| Crystal | Space group | System | Theory | Remark | Result |
|---|---|---|---|---|---|
| InGaZnO4 | P2/m | Hf on In's site next to interstitial O, Ga and Zn ordered in rows, charge -1, on the O site with 1 Zn at 1.98 Å and 3 In at 2.15 to 2.17 Å and the In site with 6 O at 2.15 to 2.21 Å, atom: O with 1 Hf at 2.04 Å, 2 Zn at 2.04 to 2.58 Å, 1 In at 2.06 Å and 4 O at 2.40 to 2.55 Å, part of the defect | HSE06 ΔSCF on r2SCAN geometries | such values missed their lab check | O 1s XPS chemical shift vs. the mean of all oxygen sites in the defect-free crystal -1.82 eV |
| TiN(111), with a full layer of O in the places of the next N, and H on one O in three | - | O atom (bonded to O, and to Ti of the surface; one of 2 alike) of intact adsorbed O2, coverage 1.08 per nm² | PBEsol ΔSCF on r2SCAN+rVV10 geometries | not checked against measurements; an idealized termination; at best metastable, as a reacted form is lower; a bond of the surface opens | oxygen 1s core-electron binding energy shift (ΔCEBE) from O bonded to 2 H in gaseous H2O, after addition of the work function of the surface without adsorbate -4.87 eV |
| alpha-quartz silicon dioxide | - | Si-site C neighboring O-site F, charge +1, atom: O with 1 C at 1.28 Å and 1 Si at 1.71 Å, 1.3 Å from the defect | HSE06 ΔSCF on r2SCAN geometries | such values missed their lab check | E_B(O 1s) − E_B(O 1s, perfect crystal) 2.94 eV |
| gallium zinc oxide (amorphous, 1 Ga per 1 Zn) | - | O atom (of a hydroxyl; neighbours Ga at 1.83 Å (which has 4 O), Zn at 2.03 Å (4 O); H at 0.997 Å; 1.0 Å from the defect) at interstitial H (charge -1; as a hydroxyl; nearest metals Zn at 2.3 Å, Ga at 2.3 Å, Ga at 2.5 Å, Ga at 3.2 Å and Zn at 3.3 Å) | r2SCAN ΔSCF | a learned potential made the glass; it may ionize in a larger cell; metals trap two of the electrons, and in HSE06 such forms are almost never as stable as charge +1; includes a lasting rearrangement of the glass; without the cell's charged background, about 0.2 eV higher per unit of positive charge | E_B(O 1s) − ⟨E_B(O 1s, defect-free film)⟩ 0.63 eV |
| bixbyite indium(III) oxide | Ia-3 | In-site W neighboring the O self-interstitial, charge +3, on the In site with 6 O at 2.13 to 2.23 Å, atom: O with 1 O at 1.47 Å, 1 W at 2.02 Å and 1 In at 2.23 Å, part of the defect | PBEsol ΔSCF on r2SCAN geometries | such values missed their lab check; less sure, as charge may have moved towards the hole | E_B(O 1s) − E_B(O 1s, perfect crystal) 3.66 eV |
| monoclinic HfO2 | P21/c | interstitial F next to interstitial H, charge 0, atom: O with 1 H at 0.97 Å, 3 Hf at 2.19 to 2.35 Å, 1 F at 2.24 Å and 2 O at 2.50 to 2.68 Å, 1.0 Å from the defect | HSE06 ΔSCF on r2SCAN geometries | such values missed their lab check | O 1s XPS chemical shift vs. the equivalent site in the defect-free crystal 1.94 eV; O 1s XPS chemical shift vs. the mean of all oxygen sites in the defect-free crystal 1.68 eV |
| diamond cubic silicon | - | substitutional Se neighboring an O interstitial, charge 0, atom: O with 2 Si at 1.61 to 1.63 Å, part of the defect | HSE06 ΔSCF on r2SCAN geometries | such values missed their lab check; one k-point can split like atoms by about 0.3 eV | O 1s core-level shift with respect to the oxygen interstitial in the 0 charge state 0.36 eV |
| HfO2/SiO2 on Si(110) | - | O atom (bonded to 2 Si at 1.62 Å with an angle of 126°; 2.5 Å from the defect's centre; 2.5 Å into the amorphous SiO2 from the Si/SiO2 interface at the channel's upper face) at an O vacancy (charge 0; 2.5 Å into the amorphous SiO2 from the Si/SiO2 interface at the channel's upper face) in a stack | HSE06 ΔSCF | atoms' shifts narrowly missed their lab check; one small model of the interface | ΔBE (O 1s, same atom, with defect minus without) -0.33 eV |
| gallium zinc oxide (amorphous, 2 Ga per 1 Zn) | - | O atom (neighbours Zn at 1.95 Å (which has 4 O), Zn at 1.98 Å (4 O), Zn at 2.09 Å (3 O), Zn at 2.09 Å (5 O); 2.67 Å from the defect) at interstitial H (charge -1; as H on metal; nearest metals Zn at 1.7 Å, Zn at 1.8 Å, Zn at 1.9 Å, Ga at 3.1 Å and Ga at 3.5 Å) | LAK ΔSCF on r2SCAN geometries | not checked against measurements; a learned potential made the glass; usually not the lowest form at this charge; includes a lasting rearrangement of the glass; without the cell's charged background, about 0.2 eV higher per unit of positive charge | E_B(O 1s) − ⟨E_B(O 1s, defect-free film)⟩ -1.10 eV |
| indium zinc oxide (amorphous, 1 In per 3 Zn) | - | O atom (neighbours Zn at 1.88 Å (which has 4 O), Zn at 2.02 Å (5 O), Zn at 2.06 Å (4 O), In at 2.32 Å (4 O); 3.4 Å from the defect) at an O vacancy (charge 0; the missing O was bonded to 1 In and 3 Zn; nearest metals Zn at 1.7 Å, In at 1.9 Å, Zn at 1.9 Å, Zn at 2.2 Å and Zn at 3.0 Å) | r2SCAN ΔSCF | not checked against measurements; a learned potential made the glass; it may ionize in a larger cell | E_B(O 1s) − ⟨E_B(O 1s, defect-free film)⟩ -0.82 eV |
| indium zinc oxide (amorphous, 1 In per 1 Zn) | - | O atom (of a hydroxyl; neighbours Zn at 2.02 Å (which has 4 O), In at 2.21 Å (6 O), Zn at 2.27 Å (5 O); H at 0.990 Å; 0.99 Å from the defect) at interstitial H (charge +1; as a hydroxyl; nearest metals Zn at 2.4 Å, In at 2.5 Å, Zn at 2.6 Å, In at 2.6 Å and In at 2.7 Å) | LAK ΔSCF on r2SCAN geometries | a learned potential made the glass; without the cell's charged background, about 0.2 eV higher per unit of positive charge | E_B(O 1s) − ⟨E_B(O 1s, defect-free film)⟩ 1.34 eV |
| nitrided SiO2 layer on (001)-oriented Si | - | O atom (bonded to 2 Si at 1.61 to 1.64 Å with an angle of 149°; 2.0 Å from the defect's centre; 0.3 Å into the amorphous SiO2 from the interface) at a regular Si-Si bond with added 2 H (charge 0; 1.3 Å into the Si from the interface) in a stack | HSE06 ΔSCF | atoms' shifts narrowly missed their lab check; one small model of the interface | ΔBE (O 1s, same atom, with defect minus without) 0.16 eV |